Within DFT-r2SCAN, Y2SbO2 in No. 139 is found to have a mean atomic volume of 20 A^3/atom.
Within DFT-r2SCAN, HgZnSe2 in P3m1 is found to have a ΔEf of -0.5 eV per atom.
SrAuO2 in C2/m was studied in SCAN0, where its calculated Eg (direct) equals 4.039 eV.
Within DFT-HSE06, monoclinic indium vanadate in No. 12 is found to have a ΔEf of -2.1 eV per atom.
Ba3BeN2O in No. 123 was studied in DFT-HSE06, where its calculated Eg (direct) equals 1.508 eV.
KAg3TiSe4 in No. 215 was studied in evGW@r2SCAN, where its calculated Eg (direct) equals 3.108 eV.
Within MACE-MPA-0+D3(BJ) (machine-learned potential), BaMgC2O6 in No. 148 is found to have a C44 of 22.02 GPa, a Voigt-Reuss-Hill Poisson ratio ν_VRH of 0.304, an isotropic aggregate VP of 5.448 km s⁻¹, a transverse elastic wave velocity in the polycrystal of 2.891 km s⁻¹ and a Debye characteristic temperature from elastic data of 414.8 K.
Within DFT-PBEsol, ZrRuZn2 in No. 123 (at the lattice parameters of ZrRuAu2) is found to have an out-of-plane (c-axis) ρλ product of 12.56 10⁻¹⁶ Ω m².